Within DFT (r2SCAN), monoclinic LiCe₂O₂S₂ (C2/m) is found to have a Ce 5d contribution to N(EF) in states per eV per Ce atom of 0.058, a Ce 4f contribution to N(EF) in states per eV per Ce atom of 2.83, an O 2p contribution to N(EF) in states per eV per O atom of 0.024 and a S 3p contribution to N(EF) in states per eV per S atom of 0.027.
orthorhombic La₂InGaTe₅ (Cmc2₁) was studied in r2SCAN+rVV10, where its La 5d contribution to N(EF) in states per eV per La atom equals 0.16, its La 4f contribution to N(EF) in states per eV per La atom equals 0.037, its In 5s contribution to N(EF) in states per eV per In atom equals 0.25, its In 5p contribution to N(EF) in states per eV per In atom equals 0.018, its Ga 4s contribution to N(EF) in states per eV per Ga atom equals 0.054 and its Ga 4p contribution to N(EF) in states per eV per Ga atom equals 0.030.
Within DFT (r2SCAN), TiAuZn2 (F-43m) is found to have a Ti 3d contribution to N(EF) in states per eV per Ti atom of 1.26, an Au 5d contribution to N(EF) in states per eV per Au atom of 0.13 and a Zn 3d contribution to N(EF) in states per eV per Zn atom of 0.008.
Within DFT (r2SCAN), tetragonal Hf₅Fe₄Ag (P4/mmm) is found to have a Hf 5d contribution to N(EF) in states per eV per Hf atom of 0.40, a Fe 3d contribution to N(EF) in states per eV per Fe atom of 0.37 and an Ag 4d contribution to N(EF) in states per eV per Ag atom of 0.058.
orthorhombic ScZrRu (Ima2) was studied in DFT (r2SCAN), where its Sc 3d contribution to N(EF) in states per eV per Sc atom equals 0.85, its Zr 4d contribution to N(EF) in states per eV per Zr atom equals 1.27 and its Ru 4d contribution to N(EF) in states per eV per Ru atom equals 0.35.
Ni3Ir (Pmm2) was studied in DFT (r2SCAN), where its Ni 3d contribution to N(EF) in states per eV per Ni atom equals 1.49 and its Ir 5d contribution to N(EF) in states per eV per Ir atom equals 0.99.
Within DFT (r2SCAN), tetragonal Y₂Pd₅In (I4mm) is found to have an Y 4d contribution to N(EF) in states per eV per Y atom of 0.39, a Pd 4d contribution to N(EF) in states per eV per Pd atom of 0.16, an In 5s contribution to N(EF) in states per eV per In atom of 0.21 and an In 5p contribution to N(EF) in states per eV per In atom of 0.36.
orthorhombic Mg₅RhAu₆ (Immm) was studied in DFT (r2SCAN), where its Rh 4d contribution to N(EF) in states per eV per Rh atom equals 0.88 and its Au 5d contribution to N(EF) in states per eV per Au atom equals 0.059.
Within DFT (r2SCAN), rhombohedral BaMg₄In₂ (R3̄m) is found to have a Ba 5d contribution to N(EF) in states per eV per Ba atom of 0.77, an In 5s contribution to N(EF) in states per eV per In atom of 0.019 and an In 5p contribution to N(EF) in states per eV per In atom of 0.57.
tetragonal SrNiRuGa₂ (I4̄m2) was studied in DFT (r2SCAN), where its Sr 4d contribution to N(EF) in states per eV per Sr atom equals 0.24, its Ni 3d contribution to N(EF) in states per eV per Ni atom equals 0.17, its Ru 4d contribution to N(EF) in states per eV per Ru atom equals 0.31, its Ga 4s contribution to N(EF) in states per eV per Ga atom equals 0.017 and its Ga 4p contribution to N(EF) in states per eV per Ga atom equals 0.31.
Within DFT (r2SCAN), monoclinic La₆Ir₂PtN (P2₁/c) is found to have a La 5d contribution to N(EF) in states per eV per La atom of 0.91, a La 4f contribution to N(EF) in states per eV per La atom of 0.083, an Ir 5d contribution to N(EF) in states per eV per Ir atom of 0.24, a Pt 5d contribution to N(EF) in states per eV per Pt atom of 0.11 and a N 2p contribution to N(EF) in states per eV per N atom of 0.12.
orthorhombic CaPdAl₃ (Pnma) was studied in DFT (r2SCAN), where its Ca 3d contribution to N(EF) in states per eV per Ca atom equals 0.28, its Pd 4d contribution to N(EF) in states per eV per Pd atom equals 0.12 and its Al 3p contribution to N(EF) in states per eV per Al atom equals 0.28.